DFT (r2SCAN) run on amorphous InZnO_x (In/Zn = 1/3), O atom (bonded to 2 In and 2 Zn; 3.99 Å from the defect) at interstitial H (charge +1; as a hydroxyl; nearest metals Zn at 2.3 Å, In at 2.5 Å, Zn at 2.7 Å, Zn at 2.7 Å and Zn at 2.8 Å) (remark: not checked against measurements; a learned potential made the glass; includes a lasting rearrangement of the glass; without the cell's charged background, about 0.2 eV higher per unit of positive charge; with the core hole its sign may differ) finished: O 1s binding energy shift in the initial-state approximation, relative to the O mean in the pristine film = 0.30 eV, change in the atom's initial-state O 1s binding energy on introducing the defect = 0.18 eV